Computed values

## orthorhombic BrSTi (Pmmn, no. 59)
r2SCAN, for the best-conducting or the mean polarisation results
energy of the lowest-lying plasmon mode for the most conducting or the mean polarization: 1.73 eV

## hexagonal dicalcium plumbide (P6$_3$/mmc, no. 194), wavelength: 300, thickness: 10
r2SCAN, for the best-conducting or the mean polarisation results
remark: above a zero of ε1 at 0.35 eV that is too damped to count
energy of the lowest-lying plasmon mode for the most conducting or the mean polarization: 11.52 eV

## trigonal C$_6$CaLi$_2$P (P3m1, no. 156), wavelength: 633, thickness: 10
PBE, for the best-conducting or the mean polarisation results
energy of the lowest-lying plasmon mode for the most conducting or the mean polarization: 7.56 eV

## cubic Sc-Zr-Pt-Cu compound Sc$_4$Zr$_4$Pt$_7$Cu (P$\bar{4}$3m, no. 215), wavelength: 633, thickness: 10
PBEsol, for the best-conducting or the mean polarisation results
remark: above a zero of ε1 at 2.58 eV that is too damped to count
energy of the lowest-lying plasmon mode for the most conducting or the mean polarization: 12.49 eV

## tetragonal Ti-Cu-In compound Ti$_2$Cu$_2$In (P4/mbm, no. 127), wavelength: 300, thickness: 10
r2SCAN, for the best-conducting or the mean polarisation results
remark: above a zero of ε1 at 0.46 eV that is too damped to count
energy of the lowest-lying plasmon mode for the most conducting or the mean polarization: 14.45 eV

## tetragonal Th-Pd-In compound Th$_2$Pd$_2$In (P4/mbm, no. 127)
r2SCAN, for the best-conducting or the mean polarisation results
energy of the lowest-lying plasmon mode for the most conducting or the mean polarization: 12.96 eV

## cubic Mg-Ag-Au compound Mg$_2$AgAu (Fm$\bar{3}$m, no. 225)
r2SCAN, for the best-conducting or the mean polarisation results
energy of the lowest-lying plasmon mode for the most conducting or the mean polarization: 7.85 eV

## tetragonal Li-Y-Zn compound LiY$_2$Zn$_2$ (P4/mbm, no. 127)
r2SCAN, for the best-conducting or the mean polarisation results
energy of the lowest-lying plasmon mode for the most conducting or the mean polarization: 4.14 eV